Computed values

trigonal PdPtK4C4 (No. 164) was studied in DFT (PBEsol), where its formation energy equals 0.01 eV per atom.